* the reaction CH3C(O)2CHC(CH2)O* + O* → CH3C(O)2CHC(CH)O* + OH* on Ru(10-15): harmonic transition-state theory on rev-vdW-DF2 (remark: this method missed its lab check on barriers) log10(k_f/s⁻¹) at 200 °C, per site at unit coverages -5.2, log10(k_f/s⁻¹) at 300 °C, per site at unit coverages -2.0, log10(k_f/s⁻¹) at 400 °C, per site at unit coverages 0.2, log10 of the reverse rate coefficient in s⁻¹ per surface site at 300 °C, for unit coverages of the reacting species 4.1
* the reaction Si(CH3)(N(CH3)2)* → SiN(CH3)2* + CH3* on Mo(110): harmonic transition-state theory on RPBE//rev-vdW-DF2 decadic logarithm of the forward rate coefficient in s⁻¹ at 200 °C 5.2, decadic logarithm of the forward rate coefficient in s⁻¹ at 300 °C 6.6, decadic logarithm of the forward rate coefficient in s⁻¹ at 400 °C 7.7, log10 of the reverse rate coefficient in s⁻¹ per surface site at 300 °C, for unit coverages of the reacting species 1.7
* breakdown of CCHCHC(C)CHC already adsorbed on rhodium (111) into CCHCHCCHC* and adsorbed C: harmonic transition-state theory on optB88-vdW//rev-vdW-DF2 (remark: the same calculation in rev-vdW-DF2 missed its lab check on barriers; the saddle has no imaginary mode on a rigid slab; the barrier may be too low, as DFT didn't follow the whole path) decadic logarithm of the forward rate coefficient in s⁻¹ at 200 °C 0.7, decadic logarithm of the forward rate coefficient in s⁻¹ at 300 °C 2.9, decadic logarithm of the forward rate coefficient in s⁻¹ at 400 °C 4.4, log10 of the reverse rate coefficient in s⁻¹ per surface site at 300 °C, for unit coverages of the reacting species 4.9
* CHCHO(ads) → C₂H₂(ads) + O(ads) on the Ir(211) surface: harmonic transition-state theory on optB88-vdW//rev-vdW-DF2 (remark: the same calculation in rev-vdW-DF2 missed its lab check on barriers) decadic logarithm of the forward rate coefficient in s⁻¹ at 200 °C 1.8, decadic logarithm of the forward rate coefficient in s⁻¹ at 300 °C 3.6, decadic logarithm of the forward rate coefficient in s⁻¹ at 400 °C 5.0, log10 of the reverse rate coefficient in s⁻¹ per surface site at 300 °C, for unit coverages of the reacting species -1.3
* surface step Co(CH₂CHCH₂)(ads) → Co(ads) + CH₂CHCH₂(ads) on CoSi₂(111) with Si termination: harmonic transition-state theory on r²SCAN+rVV10//rev-vdW-DF2 (remark: the same calculation in rev-vdW-DF2 missed its lab check on barriers) decadic logarithm of the forward rate coefficient in s⁻¹ at 200 °C 4.8, decadic logarithm of the forward rate coefficient in s⁻¹ at 300 °C 6.2, decadic logarithm of the forward rate coefficient in s⁻¹ at 400 °C 7.2, log10 of the reverse rate coefficient in s⁻¹ per surface site at 300 °C, for unit coverages of the reacting species 8.3
* the reaction TiCpCl3* + H* → TiCpCl2* + HCl* on Si-terminated C49-TiSi2(021) (axes a < c < b): harmonic transition-state theory on r²SCAN+rVV10//rev-vdW-DF2 (remark: the same calculation in rev-vdW-DF2 missed its lab check on barriers; only an estimate, as no saddle converged) log10(k_f/s⁻¹) at 200 °C, per site at unit coverages -0.1, log10(k_f/s⁻¹) at 300 °C, per site at unit coverages 2.2, log10(k_f/s⁻¹) at 400 °C, per site at unit coverages 3.8
* bond scission in CH₂C(CH₂)N* to give CH₂CN* and CH₂* on the NiSi(111) slab terminated by Ni and Si and precovered with silicon at 13.0 atoms/nm², 1.16 nm² of surface per periodic cell: harmonic transition-state theory on rev-vdW-DF2 (remark: this method missed its lab check on clean surfaces' barriers; the surface itself rearranges) decadic logarithm of the forward rate coefficient in s⁻¹ at 200 °C -12.4, decadic logarithm of the forward rate coefficient in s⁻¹ at 300 °C -8.0, decadic logarithm of the forward rate coefficient in s⁻¹ at 400 °C -4.8, log10 of the reverse rate coefficient in s⁻¹ per surface site at 300 °C, for unit coverages of the reacting species -7.4
* cleavage of hydrogen from surface-bound CH₂NH₂, with CHNH₂ and H both staying adsorbed, on NiSi₂(111) terminated by silicon: harmonic transition-state theory on rev-vdW-DF2 (remark: this method missed its lab check on barriers) decadic logarithm of the forward rate coefficient in s⁻¹ at 200 °C 0.6, decadic logarithm of the forward rate coefficient in s⁻¹ at 300 °C 2.7, decadic logarithm of the forward rate coefficient in s⁻¹ at 400 °C 4.3, log10 of the reverse rate coefficient in s⁻¹ per surface site at 300 °C, for unit coverages of the reacting species 7.4
* surface step RuH(PF₃)₂(ads) → Ru(PF₃)₂(ads) + H(ads) on CsCl-structured RuSi(110) with mixed Ru/Si termination: harmonic transition-state theory on r²SCAN+rVV10//rev-vdW-DF2 (remark: the same calculation in rev-vdW-DF2 missed its lab check on barriers) decadic logarithm of the forward rate coefficient in s⁻¹ at 200 °C 6.6, decadic logarithm of the forward rate coefficient in s⁻¹ at 300 °C 7.8, decadic logarithm of the forward rate coefficient in s⁻¹ at 400 °C 8.6, log10 of the reverse rate coefficient in s⁻¹ per surface site at 300 °C, for unit coverages of the reacting species 9.9
* the reaction cyclo[CH(SiCl3)CHCHCHCH]* → (Cp)* + SiCl3* on Co/Si-terminated CoSi(100): harmonic transition-state theory on rev-vdW-DF2 (remark: this method missed its lab check on barriers) decadic logarithm of the forward rate coefficient in s⁻¹ at 200 °C 0.5, decadic logarithm of the forward rate coefficient in s⁻¹ at 300 °C 2.7, decadic logarithm of the forward rate coefficient in s⁻¹ at 400 °C 4.2, log10 of the reverse rate coefficient in s⁻¹ per surface site at 300 °C, for unit coverages of the reacting species -5.8, log10 of the reaction probability per incident gas molecule at 300 °C -2.5
* surface reaction HCHO_ads → CH₂_ads + O_ads on CoAl(110), Al/Co termination: harmonic transition-state theory on optB88-vdW//rev-vdW-DF2 (remark: the same calculation in rev-vdW-DF2 missed its lab check on barriers) decadic logarithm of the forward rate coefficient in s⁻¹ at 200 °C 7.8, decadic logarithm of the forward rate coefficient in s⁻¹ at 300 °C 8.8, decadic logarithm of the forward rate coefficient in s⁻¹ at 400 °C 9.4, log10 of the reverse rate coefficient in s⁻¹ per surface site at 300 °C, for unit coverages of the reacting species 1.7, log10 of the reaction probability per incident gas molecule at 300 °C 0.0
* the reaction Ti(NH)Br* → TiNBr* + H* on N/Ti-terminated TiN(100): harmonic transition-state theory on r²SCAN+rVV10//rev-vdW-DF2 (remark: the same calculation in rev-vdW-DF2 missed its lab check on barriers; the barrier may be too low, as DFT didn't follow the whole path) decadic logarithm of the forward rate coefficient in s⁻¹ at 200 °C 3.2, decadic logarithm of the forward rate coefficient in s⁻¹ at 300 °C 4.8, decadic logarithm of the forward rate coefficient in s⁻¹ at 400 °C 5.9, log10 of the reverse rate coefficient in s⁻¹ per surface site at 300 °C, for unit coverages of the reacting species 10.9
* dissociation of Ta(NH₃)Br₂* into Ta(NH₃)Br* and Br* on N-terminated ε-TaN(101̄1): harmonic transition-state theory on rev-vdW-DF2 (remark: this method missed its lab check on barriers) decadic logarithm of the forward rate coefficient in s⁻¹ at 200 °C 11.7, decadic logarithm of the forward rate coefficient in s⁻¹ at 300 °C 11.9, decadic logarithm of the forward rate coefficient in s⁻¹ at 400 °C 12.0, log10 of the reverse rate coefficient in s⁻¹ per surface site at 300 °C, for unit coverages of the reacting species 9.0
* the reaction ZrCpCl2* → ZrCpCl* + Cl* on Si-terminated ZrSi2(021) (axes c < a < b): harmonic transition-state theory on r²SCAN+rVV10//rev-vdW-DF2 (remark: the same calculation in rev-vdW-DF2 missed its lab check on barriers) decadic logarithm of the forward rate coefficient in s⁻¹ at 200 °C 3.3, decadic logarithm of the forward rate coefficient in s⁻¹ at 300 °C 4.9, decadic logarithm of the forward rate coefficient in s⁻¹ at 400 °C 6.1, log10 of the reverse rate coefficient in s⁻¹ per surface site at 300 °C, for unit coverages of the reacting species 5.0
* scission of surface-bound Si(CH₃)(CHCH₂) into surface-bound SiCH₃ and CH₂CH on Cu(111): harmonic transition-state theory on RPBE//rev-vdW-DF2 (remark: the saddle has no imaginary mode on a rigid slab) decadic logarithm of the forward rate coefficient in s⁻¹ at 200 °C 5.5, decadic logarithm of the forward rate coefficient in s⁻¹ at 300 °C 6.7, decadic logarithm of the forward rate coefficient in s⁻¹ at 400 °C 7.6, log10 of the reverse rate coefficient in s⁻¹ per surface site at 300 °C, for unit coverages of the reacting species 11.8
* the reaction Al(C2H5)(acac)* → Al(C2H5)* + acac* on Al-terminated θ-CuAl2(001), acac: acetylacetonate: harmonic transition-state theory on optB88-vdW//rev-vdW-DF2 (remark: the same calculation in rev-vdW-DF2 missed its lab check on barriers; DFT didn't follow the whole path) decadic logarithm of the forward rate coefficient in s⁻¹ at 200 °C 3.4, decadic logarithm of the forward rate coefficient in s⁻¹ at 300 °C 5.0, decadic logarithm of the forward rate coefficient in s⁻¹ at 400 °C 6.1
* reaction IrF6* + Si* → IrF5* + SiF* on Si-terminated IrSi(011) (axes b < a < c): harmonic transition-state theory on rev-vdW-DF2 (remark: this method missed its lab check on barriers; the path may rise further; only an estimate, as no saddle converged; further bonds break past the saddle) log10(k_f/s⁻¹) at 200 °C, per site at unit coverages 9.2, log10(k_f/s⁻¹) at 300 °C, per site at unit coverages 9.8, log10(k_f/s⁻¹) at 400 °C, per site at unit coverages 10.2, log10 of the reverse rate coefficient in s⁻¹ per surface site at 300 °C, for unit coverages of the reacting species -11.6
* cleavage of fluorine from surface-bound AlFI₃, with AlI₃ and F both staying adsorbed, on Al₃Ti(110) terminated by aluminum: harmonic transition-state theory on rev-vdW-DF2 (remark: this method missed its lab check on barriers; the path may rise further; only an estimate, as no saddle converged; further bonds break past the saddle) decadic logarithm of the forward rate coefficient in s⁻¹ at 200 °C 3.7, decadic logarithm of the forward rate coefficient in s⁻¹ at 300 °C 5.3, decadic logarithm of the forward rate coefficient in s⁻¹ at 400 °C 6.4, log10 of the reverse rate coefficient in s⁻¹ per surface site at 300 °C, for unit coverages of the reacting species 0.5
* elementary step RuCl₄* + AlH₂* → AlH₂Cl* + RuCl₃* on Al-terminated RuAl(100): harmonic transition-state theory on rev-vdW-DF2 (remark: this method missed its lab check on barriers) log10(k_f/s⁻¹) at 200 °C, per site at unit coverages 5.0, log10(k_f/s⁻¹) at 300 °C, per site at unit coverages 6.3, log10(k_f/s⁻¹) at 400 °C, per site at unit coverages 7.3
* Al(CH₃)₂Cl* + ScI₃* -> Al(CH₃)₂ClI* + ScI₂* on Al/Sc-terminated Al₃Sc (111): harmonic transition-state theory on optB88-vdW//rev-vdW-DF2 (remark: the same calculation in rev-vdW-DF2 missed its lab check on barriers; only an estimate, as no saddle converged) log10(k_f/s⁻¹) at 200 °C, per site at unit coverages -2.5, log10(k_f/s⁻¹) at 300 °C, per site at unit coverages 0.0, log10(k_f/s⁻¹) at 400 °C, per site at unit coverages 1.8, log10 of the reverse rate coefficient in s⁻¹ per surface site at 300 °C, for unit coverages of the reacting species 8.6
* breakdown of CH₂CNCH₂ already adsorbed on Al/Rh-terminated RhAl(110) into CH₂N* and CH₂C*: harmonic transition-state theory on optB88-vdW//rev-vdW-DF2 (remark: the same calculation in rev-vdW-DF2 missed its lab check on barriers) decadic logarithm of the forward rate coefficient in s⁻¹ at 200 °C 2.7, decadic logarithm of the forward rate coefficient in s⁻¹ at 300 °C 4.6, decadic logarithm of the forward rate coefficient in s⁻¹ at 400 °C 6.0, log10 of the reverse rate coefficient in s⁻¹ per surface site at 300 °C, for unit coverages of the reacting species 3.9
* SiN(CH₃)₂* -> N(CH₃)₂* + Si* on NbSi₂(101̄2) with Si termination: harmonic transition-state theory on r²SCAN+rVV10//rev-vdW-DF2 (remark: the same calculation in rev-vdW-DF2 missed its lab check on barriers; a lower path, on which other bonds change too, may exist) decadic logarithm of the forward rate coefficient in s⁻¹ at 200 °C 2.1, decadic logarithm of the forward rate coefficient in s⁻¹ at 300 °C 3.8, decadic logarithm of the forward rate coefficient in s⁻¹ at 400 °C 5.0, log10 of the reverse rate coefficient in s⁻¹ per surface site at 300 °C, for unit coverages of the reacting species 4.2
* splitting of surface-bound CH₃C(C)CH₃ into surface-bound CH₃C(C)CH₂ and one hydrogen adatom on the (001) face of beta-Mo₂N terminated by molybdenum and nitrogen: harmonic transition-state theory on r²SCAN+rVV10//rev-vdW-DF2 (remark: the same calculation in rev-vdW-DF2 missed its lab check on barriers) decadic logarithm of the forward rate coefficient in s⁻¹ at 200 °C 5.8, decadic logarithm of the forward rate coefficient in s⁻¹ at 300 °C 6.9, decadic logarithm of the forward rate coefficient in s⁻¹ at 400 °C 7.7, log10 of the reverse rate coefficient in s⁻¹ per surface site at 300 °C, for unit coverages of the reacting species 5.1
* breakdown of AlH(CH₃)Cl already adsorbed on Al/Ir-terminated IrAl(110) into AlHCl* and CH₃*: harmonic transition-state theory on optB88-vdW//rev-vdW-DF2 (remark: the same calculation in rev-vdW-DF2 missed its lab check on barriers; a bond is so stretched that an adsorbate may be little more than its pieces) decadic logarithm of the forward rate coefficient in s⁻¹ at 200 °C 3.6, decadic logarithm of the forward rate coefficient in s⁻¹ at 300 °C 5.1, decadic logarithm of the forward rate coefficient in s⁻¹ at 400 °C 6.2, log10 of the reverse rate coefficient in s⁻¹ per surface site at 300 °C, for unit coverages of the reacting species 5.9